{"formula": "HfO2 with an O vacancy on a threefold site next to Ta and La (Δμ(O) = −2.5 eV)", "xc": "VASP (PBEsol, Makov-Payne)", "depth of the first electron [eV]": 1.46, "relaxation energy of the first electron [eV]": 1.09, "correlation energy U [eV]": 0.323, "binding energy [eV]": 1.07}
{"formula": "threefold vacancy beside Sc in ZrO2 at Δμ(O) = −4 eV", "xc": "HSE06 hybrid DFT", "depth of the first electron [eV]": 1.33, "optical depth of the first electron [eV]": 2.34, "correlation energy U [eV]": 0.584, "binding energy [eV]": 0.820}